DFT results

orthorhombic Pd$_{5}$Ga$_{6}$ (Immm, No. 71) | DFT (r2SCAN) | formation energy -0.53 eV/atom
trigonal K$_{3}$SrMn$_{2}$Cl$_{9}$ (P$\bar{3}$m1, No. 164) | r2SCAN+U+rVV10 | formation energy -2.08 eV/atom
monoclinic Co$_{2}$TiTe$_{3}$ (P2$_{1}$/m, No. 11) | r2SCAN+rVV10 | formation energy -0.39 eV/atom
monoclinic Sc$_{6}$GeSi$_{2}$Se$_{3}$ (C2/m, No. 12) | DFT (r2SCAN) | formation energy -1.35 eV/atom
tetragonal TiNb$_{3}$ (P4/mmm, No. 123) | DFT (r2SCAN) | formation energy 0.04 eV/atom
orthorhombic RbDy$_{2}$CuS$_{4}$ (Cmcm, No. 63) | DFT (r2SCAN) | formation energy -1.93 eV/atom
Ba4YZn5 (P4/mmm) | DFT (r2SCAN) | formation energy -0.18 eV/atom
triclinic C$_{6}$H$_{6}$Cl$_{2}$N$_{4}$O$_{2}$ (P$\bar{1}$, No. 2) | r2SCAN+rVV10 | formation energy -0.29 eV/atom
orthorhombic Cs$_{2}$AgCdCl$_{5}$ (Cmc2$_{1}$, No. 36) | r2SCAN+rVV10 | formation energy -1.66 eV/atom
monoclinic NiTc$_{2}$O$_{8}$ (C2/m, No. 12) | r2SCAN+U+rVV10 | formation energy -1.34 eV/atom
Li4IrO5 (I4/m) | DFT (r2SCAN) | formation energy -1.64 eV/atom
triclinic NiV$_{2}$F$_{12}$ (P$\bar{1}$, No. 2) | r2SCAN+U+rVV10 | formation energy -2.70 eV/atom